Computed values

With r²SCAN+DMFT at 600 K with a fixed double counting, paramagnetic, from the conductivity under 0.5 eV, we obtain for the Mn-Ga compound Mn5Ga3 (Cmmm) a plasma energy of the conductivity under 0.5 eV by DMFT of 3.49 eV.
With r²SCAN+DMFT at 600 K with a fixed double counting, paramagnetic, from the conductivity under 0.5 eV, we obtain for cobalt tin boride (Co21Sn2B6) (Fm-3m) a plasma energy of the conductivity under 0.5 eV by DMFT of 4.70 eV.